{"formula": "Sb2Te3 (antimony(III) telluride)", "case": "lattice Te atom given an initial recoil energy, tetradymite structure, recoiling atom with 3 Sb bonds, 140-atom supercell, 0 K, at the r2SCAN+rVV10 lattice, PKA moving along [0.93 -1 0.07 0.06], 19° from the nearest bond, trajectory line 1.0 Å from the Sb atom 2.8 Å ahead, single trajectory, PKA energy 18.8 eV", "xc": "r2SCAN molecular dynamics", "potential energy over the perfect crystal's (at 886.4 fs) [eV]": 6.14}
{"formula": "SiO2 (silicon dioxide)", "case": "lattice Si atom given an initial recoil energy, α-quartz type, 4-fold O coordination, 180 atoms per supercell, 0 K, a single 35.7 eV knock-on event about 3° off [10-10], at 50° to the vector to a bonded atom, aimed 1.0 Å wide of the O atom 4.0 Å downrange", "xc": "PBEsol on r2SCAN geometries", "remark": "not checked against measurements", "potential energy over the perfect crystal's (at the trajectory's highest frame) [eV]": 24.92}
{"formula": "GaN", "sg": "P63mc", "case": "recoiling N atom, wurtzite structure, bonded to 4 Ga, 192-atom cell at 0 K, kicked along [0.45 -1 0.55 0.56], 32° from pointing at a bonded neighbour, on a line that passes 1.0 Å from the Ga atom 1.6 Å ahead, one trajectory after a recoil of 15.7 eV", "xc": "RPBE on r2SCAN geometries", "remark": "not checked against measurements", "potential energy over the perfect crystal's (at the trajectory's highest frame) [eV]": 12.90}
{"formula": "MoS2 (molybdenum disulphide)", "case": "lattice Mo atom given an initial recoil energy, 2H form, one trajectory with 15.7 eV transferred to an atom bound to 6 sulfur atoms, supercell of 150 atoms at 0 K on the r2SCAN+rVV10 lattice, initial momentum approx. 3° off [0001] and 48° off the direction toward a bonded neighbour, its line passing 0.2 Å from the S site 4.7 Å further on", "xc": "r²SCAN", "remark": "not checked against measurements", "potential energy over the perfect crystal's (at the trajectory's highest frame) [eV]": 12.56}
{"formula": "WSe2 (tungsten diselenide)", "case": "lattice Se atom given an initial recoil energy, 2H phase, W coordination 3, 150 atoms, 0 K, r2SCAN+rVV10 a and c, recoil ~3° from the direction of one bond, toward the neighbour, 3° from the nearest bond, polar angle 46° from c, impact parameter 0.1 Å relative to the W atom 2.5 Å ahead, one trajectory, recoil energy 35.7 eV", "xc": "r²SCAN", "remark": "not checked against measurements", "potential energy over the perfect crystal's (at the trajectory's highest frame) [eV]": 27.15}
{"formula": "HfO2 (hafnia)", "case": "lattice O atom given an initial recoil energy, monoclinic baddeleyite structure with a < b < c and β = 99°, knocked-on atom with 4 bonded Hf neighbours, 192-atom cell, 0 K, initial velocity along [1 0.58 -0.25], 31° from aiming at a bonded neighbour, path missing the O atom 2.8 Å ahead by 1.0 Å, single trajectory after a 35.7 eV recoil", "xc": "HSE06 on r2SCAN geometries", "remark": "not checked against measurements", "potential energy over the perfect crystal's (at the trajectory's highest frame) [eV]": 26.30}